Calculated properties

According to DFT-PBE, In2Ga2AlSb5 (Imm2) (-3% biaxial strain in the (001) plane) has a volume of 31.5 Å³/atom.
At the PBE+D3(BJ) level, Ca4PSbO (I4mm) (+0.8% biaxial strain in the (001) plane) shows a hole mass (harmonic mean over directions) of 0.324 m_e, an energy relative to the unstrained cell of 1.226 meV/atom and a mean in-plane stress, positive in tension of 1.034 GPa.
At the rev-vdW-DF2 level, Co$_2$PBr (#187) shows a formation energy of 0.12 eV/atom.
According to SevenNet-l3i5 (machine-learned potential), RuBiO$_3$ (#161) (-0.75% uniaxial strain along [0001]) has an energy relative to the unstrained cell of 0.144 meV/atom and a uniaxial stress, positive in tension of -0.499 GPa.
At the LAK level, MoNbTiSi$_6$ (#3) shows a calculated band gap of 0.00 eV.
At the PET-MAD-S 1.6 (machine-learned potential) level, Zr$_3$Hf$_3$CN$_5$ (#8) (+1% uniaxial strain along [100]) shows an energy relative to the unstrained cell of 1.457 meV/atom and a uniaxial stress, positive in tension of 3.952 GPa.
At the MACE-MPA-0 (machine-learned potential) level, RuB2 (Pmmn) (+2.4% biaxial strain in the (001) plane) (remark: without LO-TO splitting) shows a highest zone-center phonon frequency of 608 cm-1.
At the DFT (LDA) level, alpha-Si$_3$N$_4$ (#159) (-2.4% uniaxial strain along [0001]) shows a hole mass (harmonic mean over directions) of 1.240 m_e.